Simulation summary

PBEsol ΔSCF on r2SCAN+rVV10 geometries gives a surface O atom (bonded to Si, and to Sb of the adsorbate; 0.4 Å below the adsorbate-free surface's top heavy atom) beside the adsorbed product of the step O-Sb(OEt)2* + Sb(SiMe3)3 → O-Sb(OEt)(Sb(SiMe3)2)* + SiMe3(OEt) (earlier: Sb(OEt)3 binds at O-H and loses OEt as EtOH) on α-cristobalite SiO2(101) with 4.9 single silanols per nm² (coverage 0.61 per nm²) (remark: its lab check passed, but had no case like this; the product may have lower forms; less sure, as electrons probably drifted into a level that the hole pulls down) an O 1s core ionization energy (relative to the vacuum level of the surface with no adsorbate, calibrated using one experimental peak) of 536.75 eV and an O 1s chemical shift referenced to the substrate's own O 1s line of -1.19 eV.
r2SCAN ΔSCF on r2SCAN+rVV10 geometries gives a surface O atom (bonded to 3 Zn; 2.7 Å below the adsorbate-free surface's top heavy atom) beside intact adsorbed SiMe3(NMe2) on fluorinated wurtzite ZnO(10-10), with 11.9 F per nm² (coverage 0.75 per nm²) (remark: its lab check passed, but had no case like this; the surface is metastable, as it has a lower form; a bond of the surface opens) an O 1s core ionization energy (relative to the vacuum level of the surface with no adsorbate, calibrated using one experimental peak) of 536.54 eV, an O 1s chemical shift referenced to the substrate's own O 1s line of -0.63 eV, an initial-state component of the O 1s binding energy shift with respect to the substrate line of -0.87 eV and a core-hole screening contribution to the O 1s BE shift relative to the substrate signal of 0.24 eV.
PBEsol ΔSCF on r2SCAN+rVV10 geometries gives a surface O atom (bonded to 3 Ru, and to Ti of the adsorbate; 0.4 Å above the adsorbate-free surface's top heavy atom) beside intact adsorbed TiBr4 on Ru(0001)-(2×2) with 0.25 ML of O in hcp sites (at a coverage of 0.99/nm²) (remark: its lab check passed, but had no case like this; partly dissociated, with a bond stretched by over 18%; at best metastable, as a reacted form is lower; a bond of the surface opens) an O 1s binding energy (referenced to the Fermi level, calibrated to one measured line) of 530.69 eV.
r2SCAN ΔSCF on r2SCAN+rVV10 geometries gives a surface O atom (bonded to 3 Hf, and to Al of the adsorbate; 1.6 Å below the adsorbate-free surface's top heavy atom) beside the adsorbed product of the step O-H* + O-AlMe(OiPr)* → (O)2Al(OiPr)* + CH4 (earlier: AlMe2(OiPr) monomer binds at O-H and loses Me as CH4) on hydroxylated monoclinic HfO2(-111) surface (2.3 terminal OH/nm², 2.3 bridging OH/nm²) (at a coverage of 0.76/nm²) (remark: its lab check passed, but had no case like this; the product may have lower forms) an O 1s core ionization energy (relative to the vacuum level of the surface with no adsorbate, calibrated using one experimental peak) of 535.36 eV, an O 1s chemical shift referenced to the substrate's own O 1s line of 0.16 eV, an initial-state component of the O 1s binding energy shift with respect to the substrate line of -0.15 eV and a core-hole screening contribution to the O 1s BE shift relative to the substrate signal of 0.31 eV.
PBEsol ΔSCF on r2SCAN+rVV10 geometries gives a surface O atom (bonded to 3 La, and to In of the adsorbate; 0.8 Å below the adsorbate-free surface's top heavy atom) beside the adsorbed product of the step O-H* + InMe3 → O-InMe2* + CH4 on hexagonal La2O3(0001) hydroxylated to 10.0 OH groups/nm² (at a coverage of 0.83/nm²) (remark: its lab check passed, but had no case like this; one of several forms of this termination; the surface is metastable, as it has a lower form; the product may have lower forms; a little less sure, as it converged slowly) an O 1s core ionization energy (relative to the vacuum level of the surface with no adsorbate, calibrated using one experimental peak) of 532.84 eV.
HSE06 ΔSCF on r2SCAN+rVV10 geometries predicts that a surface O atom (bonded to Ga and In, and to Sn of the adsorbate; 0.4 Å below the adsorbate-free surface's top heavy atom) beside the adsorbed product of the step O-Sn(iPr)(NMe2)2* + H2O → O-Sn(iPr)(NMe2)(OH)* + HNMe2 (earlier: Sn(iPr)(NMe2)3 binds at O-H and loses NMe2 as HNMe2) on a-InGaZnO4 with OH coverage of 6.9 nm⁻² (at a coverage of 0.86/nm²) (remark: its lab check passed, but had no case like this; one small patch, and a learned potential made the glass; the surface is metastable, as it has a lower form; the product may have lower forms) has an O 1s core ionization energy (relative to the vacuum level of the surface with no adsorbate, calibrated using one experimental peak) of 534.87 eV and an O 1s chemical shift referenced to the substrate's own O 1s line of 0.33 eV.
PBEsol ΔSCF on r2SCAN+rVV10 geometries predicts that an O atom (bonded to S) of intact adsorbed MeSO3H on hydroxylated monoclinic ZrO2(-111) surface (4.5 bridging OH/nm²) (at a coverage of 0.75/nm²) (remark: its lab check passed, but had no case like this; at best metastable, as a reacted form is lower; a bond of the surface opens) has an O 1s core ionization energy (relative to the vacuum level of the surface with no adsorbate, calibrated using one experimental peak) of 537.01 eV and an O 1s chemical shift referenced to the substrate's own O 1s line of 2.18 eV.
r2SCAN ΔSCF on r2SCAN+rVV10 geometries predicts that a surface O atom (bonded to H and Al, and to Hf of the adsorbate; accepting an H bond from N, donating an H bond to O; level with the adsorbate-free surface's top heavy atom) beside reacted Hf(NMe2)4 (split into C6H18HfN3 (on O) and C2H7N (with H from the slab, with no bond to the surface)) on AlN(10-10) with one OH on each surface Al atom and one H on each surface N atom (at a coverage of 1.08/nm²) (remark: its lab check passed, but had no case like this; the surface is metastable, as it has a lower form; other products may be lower) has an O 1s core ionization energy (relative to the vacuum level of the surface with no adsorbate, calibrated using one experimental peak) of 536.58 eV.
HSE06 ΔSCF on r2SCAN+rVV10 geometries predicts that a surface O atom (bonded to 3 Ti, and to Hf of the adsorbate; 1.2 Å below the adsorbate-free surface's top heavy atom) beside reacted Hf(NMe2)4 (split into C6H18HfN3 (on O and Ti) and C2H6N (on Ti)) on bare rutile TiO2(110) (coverage 0.87 per nm²) (remark: its lab check passed, but had no case like this; other products may be lower) has an O 1s core ionization energy (relative to the vacuum level of the surface with no adsorbate, calibrated using one experimental peak) of 536.38 eV and an O 1s chemical shift referenced to the substrate's own O 1s line of 0.23 eV.
PBEsol ΔSCF on r2SCAN+rVV10 geometries gives a surface O atom (bonded to H and 2 Al, and to Ga of the adsorbate; donating an H bond to O; 0.1 Å above the adsorbate-free surface's top heavy atom) beside intact adsorbed Ga(NMe2)3 on hydroxylated α-Al2O3(0001), with 15.3 bridging OH per nm² (coverage 0.73 per nm²) (remark: its lab check passed, but had no case like this) an O 1s core ionization energy (relative to the vacuum level of the surface with no adsorbate, calibrated using one experimental peak) of 536.13 eV and an O 1s chemical shift referenced to the substrate's own O 1s line of 1.79 eV.